Compound; Symmetry; Method; Average volume per atom [Å³/atom]
BaCdMoO₆Sr; F-43m, cubic; PET-MAD-S 1.6 (machine-learned potential); 14.2
AuHfTi; P4/nmm, tetragonal; hybrid DFT (HSE06); 18.6